Computed values

hybrid DFT (HSE06) predicts that substitutional nitrogen on the carbon site (NC) in Cr₂₃C₆ (Fm3̄m, #225) (1 in 6) has a density of states within about 0.4 eV of the Fermi level of 0.529 states/eV per atom. r2SCAN+D3(BJ) predicts that Y₂Ge₃N₄O₃ (P4̄2₁m, #113) has an energy of formation of -1.60 eV/atom. PET-OMat-S (machine-learned potential) predicts that a (112̄0)-oriented CsSnBi surface (P6₃mc, #186) (9.2 Å film) has a surface energy of 0.25 J/m2. DFT-PBEsol gives a neutral missing germanium atom (VGe) (6-fold site) in Sn₃Ge₂SiN₈ (R3m, #160) (56-atom cell) (remark: doubtful: the moment doesn't fit the electron count, so bands are partly filled on this k-mesh) a net spin moment of the cell of 3.728 μB and a largest spin moment on one atom of 0.311 μB. GAM gives Rh substituting for Mg in antifluorite Mg2Ge (Fm-3m) (3.12% Rh) (remark: doubtful: the moment doesn't fit the electron count, so bands are partly filled on this k-mesh) a net spin moment of the cell of 1.472 μB and a largest spin moment on one atom of 0.510 μB. DFT (LDA) gives a (100)-oriented HfFeGe surface (P4/nmm, #129) (9.6 Å film) a density of states within about 0.2 eV of the Fermi level of 0.837 states/eV per atom, a spin polarisation near the Fermi level of -11.21 % and a largest spin moment on one atom of 1.143 μB. DFT (r2SCAN) predicts that a (010)-oriented In₂B₂PAs₃ surface (Cm, #8) (9.3 Å film) has an ionization energy of 4.50 eV. DFT-PBEsol gives NdAlSi₂ (P3̄m1, #164) a volume of 20.0 Å³/atom.